Relaxed structures from a DFT study of Al on Si's site near the interface of SiO2 on the polar faces of Al0.25Ga0.75N

They can include metastable forms and reference structures, such as a clean host or a free molecule. Learned potentials proposed many of the starting structures, and made any amorphous part.

A periodic cell (Al41Ga118H12N150O146Si65, charge -1), relaxed in HSE06:
532
Lattice="11.0371 11.4701 0 -11.9201 11.4701 0 0.8757 -0.6175 24.9292" pbc="T T T"
N -2.984 7.178 0.492
N -9.178 8.837 0.451
N 2.303 8.836 0.454
N -3.426 18.647 0.495
N -6.857 11.06 0.595
N 4.624 11.059 0.599
N -2.076 4.156 0.691
N 3.295 5.713 0.727
N 0.162 6.443 0.712
N -6.056 7.929 0.693
N 5.423 7.929 0.697
N -2.519 15.626 0.689
N 2.853 17.184 0.723
N -0.281 17.913 0.711
N -0.723 9.56 0.847
N -5.682 16.36 0.751
N 5.799 16.36 0.75
N -1.108 1.132 0.94
N 1.034 3.39 0.859
N -3.698 10.32 0.852
N 7.783 10.317 0.856
N -10.04 11.881 0.876
N 1.44 11.882 0.875
N -1.55 12.604 0.935
N -4.699 13.373 0.875
N 6.782 13.371 0.878
N 0.592 14.861 0.854
N -1.165 21.031 0.851
N -7.788 14.161 0.961
N 3.692 14.161 0.96
Ga -1.185 7.71 1.238
Ga -7.386 9.296 1.222
Ga 4.094 9.296 1.226
Ga -1.627 19.18 1.24
Ga -0.324 4.697 1.346
Ga -3.45 5.407 1.255
Ga 1.922 7.03 1.274
Ga -4.26 8.51 1.311
Ga 7.219 8.508 1.316
Al -10.426 10.061 1.286
Al 1.053 10.062 1.284
Ga -8.176 12.314 1.322
Ga 3.303 12.315 1.322
Ga -0.767 16.166 1.343
Ga -3.893 16.876 1.256
Ga 1.479 18.5 1.271
Ga -2.468 2.392 1.415
Ga 2.787 3.97 1.434
Al 5.019 6.169 1.384
Al -1.993 10.853 1.435
Al 9.487 10.852 1.443
Ga -5.13 11.553 1.357
Ga 6.351 11.551 1.361
Ga -2.911 13.862 1.411
Ga 2.345 15.441 1.429
Al 4.577 17.64 1.38
Al 0.592 1.652 1.467
Al 0.149 13.123 1.462
Ga -6.013 14.638 1.507
Ga 5.466 14.638 1.506
N -3.445 5.448 3.241
N -1.207 7.716 3.211
N -7.374 9.224 3.22
N 4.106 9.223 3.223
N 1.102 9.979 3.198
N -3.889 16.918 3.243
N -1.649 19.187 3.215
N 0.659 21.449 3.202
N 0.626 1.642 3.327
N -0.31 4.689 3.288
N 5.004 6.216 3.282
N 1.971 7.01 3.257
N -4.322 8.48 3.255
N 7.157 8.481 3.261
N -2.037 10.791 3.304
N 9.443 10.791 3.313
N -5.15 11.557 3.302
N 6.331 11.555 3.307
N -8.195 12.323 3.291
N 3.285 12.322 3.29
N 0.183 13.112 3.321
N -2.951 13.875 3.349
N -0.754 16.159 3.284
N 4.562 17.685 3.277
N 1.528 18.48 3.255
N 2.806 3.997 3.365
N 8.531 13.874 3.354
N -6.014 14.675 3.416
N 5.466 14.674 3.415
N 2.364 15.466 3.359
Ga -2.089 4.209 3.927
Al 3.26 5.748 3.915
Ga 0.163 6.481 3.879
Ga -2.968 7.22 3.895
Al -6.057 7.985 3.865
Al 5.421 7.985 3.871
Al 2.382 8.755 3.883
Ga -0.7 9.498 3.857
Ga -3.822 10.271 3.912
Ga 7.659 10.27 3.919
Ga -6.907 11.017 3.921
Ga 4.572 11.016 3.921
Ga -9.971 11.794 3.879
Ga 1.506 11.794 3.875
Ga -1.6 12.591 3.924
Ga 9.881 12.591 3.931
Ga 3.678 14.124 3.947
Ga 0.585 14.906 3.944
Ga -2.532 15.678 3.927
Al -5.603 16.444 3.926
Al 5.877 16.444 3.921
Al 2.818 17.216 3.91
Ga -0.28 17.948 3.878
Ga -3.409 18.688 3.898
Al 1.94 20.224 3.883
Ga -1.14 20.967 3.864
Ga 1.029 3.436 3.95
Ga -4.713 13.341 3.97
Ga 6.766 13.341 3.971
Ga -7.8 14.124 3.952
N 3.23 5.754 5.815
N 0.185 6.449 5.849
N -2.959 7.242 5.842
N -6.067 8.02 5.772
N 5.411 8.021 5.78
N 2.401 8.733 5.804
N -0.71 9.506 5.797
N -9.985 11.805 5.822
N 1.493 11.804 5.816
N -5.599 16.439 5.818
N 5.881 16.439 5.812
N 2.787 17.22 5.809
N -0.26 17.916 5.848
N -3.401 18.712 5.848
N 1.958 20.202 5.805
N -1.149 20.976 5.809
N 0.994 3.441 5.878
N -2.039 4.211 5.87
N -3.862 10.304 5.861
N 7.621 10.303 5.872
N -6.885 11.004 5.881
N 4.596 11.001 5.882
N -1.608 12.577 5.851
N 9.875 12.577 5.862
N -4.735 13.304 5.9
N 6.747 13.305 5.902
N -7.809 14.117 5.887
N 3.669 14.117 5.881
N 0.549 14.911 5.869
N -2.483 15.681 5.868
Al 1.925 6.981 6.426
Al -7.34 9.248 6.443
Ga 1.047 10.023 6.446
Ga -2.054 10.775 6.439
Ga 9.429 10.775 6.447
Al 1.482 18.445 6.42
Ga 0.614 1.618 6.469
Ga 2.779 3.957 6.46
Al -0.297 4.694 6.453
Ga -3.403 5.461 6.513
Ga 5.009 6.243 6.508
Ga -1.18 7.742 6.458
Ga -4.308 8.505 6.494
Ga 7.171 8.501 6.499
Al 4.135 9.247 6.452
Al -5.156 11.551 6.483
Al 6.322 11.552 6.48
Ga -8.224 12.308 6.478
Ga 3.255 12.307 6.469
Ga 0.166 13.089 6.46
Ga -2.943 13.862 6.454
Ga 8.538 13.864 6.455
Ga -6.025 14.652 6.494
Ga 5.451 14.654 6.486
Ga 2.331 15.423 6.457
Al -0.741 16.159 6.455
Ga -3.844 16.928 6.52
Ga 4.565 17.712 6.497
Ga -1.621 19.207 6.461
Ga 0.611 21.495 6.45
N -0.298 4.662 8.334
N 1.927 6.962 8.328
N -7.309 9.222 8.349
N -0.741 16.124 8.334
N 1.482 18.42 8.32
N 0.645 1.572 8.409
N 2.809 3.917 8.393
N -1.209 7.765 8.397
N 4.166 9.222 8.364
N 1.051 10.081 8.398
N -2.052 10.755 8.361
N 9.436 10.759 8.38
N -5.162 11.568 8.373
N 6.318 11.57 8.372
N 3.232 12.349 8.417
N -8.254 12.351 8.43
N 0.197 13.041 8.39
N -2.952 13.849 8.363
N 8.534 13.849 8.37
N -6.058 14.692 8.444
N 5.42 14.692 8.436
N 2.36 15.378 8.389
N -1.649 19.231 8.404
N 0.619 21.553 8.41
N -3.448 5.434 8.46
N 5.057 6.24 8.499
N -4.352 8.474 8.451
N 7.128 8.475 8.46
N -3.89 16.908 8.466
N 4.613 17.704 8.485
Ga 0.112 6.462 8.935
Ga 2.364 8.766 8.932
Al -7.804 14.143 8.944
Al 3.671 14.142 8.934
Ga -0.331 17.917 8.939
Ga 1.935 20.219 8.906
Ga 1.03 3.386 9.032
Ga -2.066 4.161 9.014
Ga 3.27 5.684 9.037
Ga -3.817 10.275 9.016
Ga 7.655 10.275 8.999
Ga -6.917 11.03 9.011
Ga 4.56 11.03 9.01
Al -9.972 11.828 9.032
Al 1.501 11.827 9.002
Ga -1.624 12.555 8.968
Ga 9.864 12.565 8.966
Ga -4.711 13.367 9.03
Ga 6.764 13.374 9.017
Ga 0.579 14.838 9.045
Ga -2.511 15.622 9.02
Ga 2.83 17.142 9.029
Ga -2.972 7.233 9.094
Al -6.064 7.997 9.136
Ga -0.722 9.539 9.081
Al -5.602 16.414 9.143
Al 5.876 16.415 9.133
Ga -3.413 18.699 9.109
Ga -1.147 20.996 9.072
Al 5.415 8.003 9.154
N -1.637 12.565 10.843
N -7.835 14.185 10.783
N 3.646 14.184 10.774
N 1.908 20.141 10.838
N -2.046 4.098 10.923
N 0.148 6.48 10.855
N 2.325 8.706 10.871
N -3.785 10.274 10.922
N 7.69 10.286 10.913
N 1.553 11.842 10.913
N 9.856 12.578 10.867
N -2.496 15.568 10.921
N -0.294 17.937 10.858
N 0.991 3.302 10.974
N 3.193 5.726 11.019
N -2.954 7.227 11.027
N -6.963 11.007 10.99
N 4.533 11.014 10.996
N -9.943 11.841 10.978
N -4.67 13.366 10.969
N 6.815 13.378 10.958
N 0.541 14.744 10.991
N 2.755 17.175 11.011
N -3.394 18.704 11.046
N -6.158 8.06 11.106
N 5.333 8.078 11.139
N -0.684 9.569 11.057
N -5.609 16.395 11.102
N 5.873 16.394 11.091
N -1.099 21.038 11.067
Al 1.862 6.962 11.177
Al 1.425 18.405 11.164
Ga -8.134 12.446 11.444
Ga 3.324 12.439 11.396
Al 0.546 1.533 11.539
Ga -0.282 4.669 11.513
Ga 9.43 10.822 11.532
Ga -5.126 11.564 11.518
Ga 6.346 11.582 11.51
Al 8.58 13.832 11.54
Ga -0.734 16.108 11.533
Ga 2.746 3.886 11.65
Al -7.541 9.318 11.637
Ga -10.308 10.031 11.556
Ga 1.108 10.095 11.58
Al 0.082 12.941 11.555
Al -2.882 13.816 11.576
Ga -6.089 14.537 11.589
Ga 5.38 14.546 11.583
Ga -3.317 5.404 11.663
Ga -1.162 7.743 11.717
Ga -4.283 8.524 11.656
Ga 7.212 8.536 11.681
Al 3.921 9.336 11.665
Ga -2.047 10.844 11.653
Ga 2.293 15.339 11.652
Ga -3.755 16.859 11.677
Ga -1.593 19.189 11.736
Ga 4.971 6.215 11.797
Ga 4.528 17.68 11.79
O -0.134 12.074 13.04
O -8.807 9.698 13.095
O 2.758 9.718 13.132
O -6.8 13.499 13.056
O 4.703 13.525 13.052
O 0.243 0.95 13.157
H 2.796 3.773 13.174
O -0.077 5.133 13.25
H -0.965 7.83 13.239
O -2.55 13.603 13.219
O 8.882 13.608 13.231
H 2.368 15.256 13.176
O -5.108 11.268 13.274
O 6.494 11.394 13.277
O -0.529 16.62 13.254
H -1.375 19.324 13.252
O -2.76 5.256 13.375
O 7.534 8.923 13.445
O -3.208 16.741 13.39
O -4.119 8.784 13.451
O 4.982 6.078 13.626
O -2.505 10.871 13.64
O 4.565 17.539 13.619
O 9.091 11.047 13.701
Si 9.866 12.556 13.934
Si -4.053 10.297 13.993
Si 7.509 10.417 14.022
Al -1.561 12.436 14.016
Si -1.373 5.236 14.184
Si -1.82 16.683 14.204
O 3.288 7.699 14.712
Si -8.483 9.306 14.69
Si 3.047 9.284 14.712
Si -6.664 13.77 14.661
Si 4.806 13.786 14.655
O 2.934 19.223 14.692
O -5.518 14.933 14.803
O 5.985 14.915 14.826
O -7.188 10.195 14.949
Si 4.161 6.357 14.981
O 4.429 10.044 14.983
Si 3.766 17.858 14.979
O -1.285 4.001 15.222
O 3.029 5.213 15.239
O -1.349 6.546 15.175
O -8.148 14.173 15.178
O 3.336 14.234 15.156
O -1.722 15.46 15.24
O -1.807 18.01 15.186
O 2.612 16.75 15.258
O -0.832 1.457 15.468
O -4.591 10.406 15.536
O 6.964 10.51 15.552
O -6.207 12.535 15.586
O 5.195 12.51 15.558
O -1.092 12.916 15.6
O 1.19 3.215 15.675
O 0.766 14.814 15.73
Si 2.719 3.738 15.825
O -9.646 9.523 15.795
O 1.908 9.574 15.828
Si 2.301 15.27 15.838
O -3.67 5.582 15.929
Si -6.091 10.952 15.855
Si 5.422 10.95 15.871
O -4.147 17.065 15.927
Si -0.377 2.942 15.996
Si -0.789 14.42 16.039
Si -4.762 15.548 16.101
Si 6.731 15.546 16.116
O -6.356 6.571 16.348
O 5.076 6.554 16.345
Si -2.481 6.668 16.301
Si -2.945 18.134 16.303
O -2.801 8.26 16.532
O 8.651 8.26 16.538
O -0.538 9.668 16.658
O -1.016 21.147 16.683
O -3.743 14.489 16.761
O 7.744 14.47 16.769
Si 0.989 9.418 17.165
O -5.95 15.731 17.196
O 5.555 15.743 17.216
Si 0.516 20.866 17.163
O 2.974 3.801 17.399
Si -1.986 9.404 17.355
Si 9.46 9.391 17.38
O -6.546 10.602 17.362
O 4.989 10.622 17.384
O 2.633 15.298 17.4
O -0.804 3.039 17.569
O -2.87 10.739 17.633
O -1.252 14.607 17.611
Si -5.832 5.776 17.694
Si 5.618 5.759 17.684
O 8.59 10.732 17.677
O -1.954 6.189 17.758
O -2.436 17.66 17.767
O 1.1 7.961 17.923
O 0.627 19.416 17.926
Si -2.35 2.961 18.093
Si -2.798 14.459 18.087
O -10.024 10.54 18.223
O 1.454 10.557 18.243
O -4.501 6.293 18.517
O 6.935 6.288 18.52
O 4.405 5.641 18.737
Si 3.143 4.623 18.753
Si 2.742 16.111 18.762
O 4 17.14 18.758
Si -2.992 5.784 18.932
O -1.577 8.931 18.856
Si -6.512 11.037 18.912
Si 4.976 11.053 18.936
O -2.987 13.069 18.873
O 8.502 13.061 18.906
Si -3.473 17.252 18.94
O -2.05 20.377 18.875
O 1.847 5.564 18.986
Si -3.42 11.529 18.96
Si 8.057 11.522 19.009
O 1.43 17.033 18.977
O -2.827 4.172 19.076
O -7.409 12.377 19.123
O 4.071 12.39 19.125
O -3.322 15.643 19.087
O -4.992 11.435 19.196
Si 1.41 7.092 19.28
O 6.488 11.457 19.259
Si 0.957 18.546 19.279
Si -10.212 11.104 19.744
O 3.4 3.443 19.815
O -6.999 9.749 19.797
O 4.48 9.761 19.804
Si 1.267 11.118 19.763
O 2.977 14.928 19.827
O 2.115 1.185 19.946
O 2.641 7.836 20.013
O 1.683 12.667 19.969
O 2.179 19.308 20.01
Si -8.324 13.335 20.074
Si 3.162 13.348 20.082
Si 9.98 9.84 20.201
Si -1.5 9.859 20.188
O -0.26 10.882 20.196
O 11.218 10.864 20.171
O -2.526 6.499 20.297
O 0.136 6.921 20.291
O -2.791 10.804 20.269
O 8.694 10.792 20.31
O -2.995 17.973 20.302
O -0.319 18.353 20.283
Si -8.187 9.125 20.713
Si 3.296 9.13 20.72
O -9.306 10.286 20.8
O 2.171 10.286 20.81
Si -1.259 7.147 21.067
Si -1.71 18.596 21.064
O -1.416 8.737 21.329
O -1.831 20.189 21.339
O -7.584 13.365 21.506
O 3.91 13.372 21.511
O -6.129 11.224 22.106
O 5.355 11.224 22.112
O -7.832 8.671 22.24
O 3.653 8.675 22.247
O -1.359 6.482 22.576
Si -6.678 12.637 22.601
Si 4.808 12.637 22.607
O -1.809 17.936 22.576
O 5.364 4.211 23.23
O -5.328 8.64 23.176
O 6.155 8.638 23.18
O 4.924 15.679 23.231
O 0.004 4.288 23.295
O 1.579 7.311 23.253
O -0.437 15.755 23.296
O 1.132 18.781 23.252
O -1.264 1.924 23.388
O -2.691 4.107 23.392
O 2.766 4.704 23.353
O -4.071 6.262 23.402
O 7.406 6.261 23.408
O -5.49 13.42 23.38
O -1.707 13.393 23.386
O 5.997 13.42 23.386
O -3.136 15.574 23.392
O 2.325 16.176 23.35
O 1.551 0.874 23.52
Ga -5.456 10.377 23.537
Ga 6.024 10.375 23.543
O 1.111 12.343 23.517
O 4.682 6.619 23.556
O -2.747 8.335 23.575
O 8.739 8.333 23.575
Si 2.716 8.381 23.557
O -1.14 10.35 23.645
O 10.339 10.35 23.646
O -3.713 10.909 23.586
O 7.768 10.907 23.593
O 4.242 18.088 23.552
Si 2.271 19.852 23.554
Ga 1.204 5.573 23.688
Si -2.515 6.752 23.682
O -9.46 9.864 23.683
O 2.019 9.862 23.687
O -7.793 12.13 23.743
O 3.688 12.13 23.743
Ga -4.898 15.192 23.731
Ga 6.583 15.194 23.732
Ga 0.761 17.043 23.686
Si -2.958 18.219 23.684
Si -1.263 3.466 23.805
Si -5.321 7.238 23.847
Si -1.706 14.935 23.803
Ga -0.195 0.594 23.891
Si 4.214 5.082 23.855
Si 6.157 7.236 23.852
Ga -0.635 12.064 23.885
Si 3.772 16.553 23.852
Si -2.613 9.857 24.015
Si 8.868 9.855 24.019
Si -9.198 11.414 24.049
Si 2.283 11.414 24.048
H 1.938 2.752 24.765
H 0.1 9.04 24.758
H -3.862 12.725 24.781
H 7.62 12.723 24.784
H 1.495 14.224 24.76
H -0.343 20.513 24.762
H -6.817 13.579 24.878
H 4.663 13.579 24.877
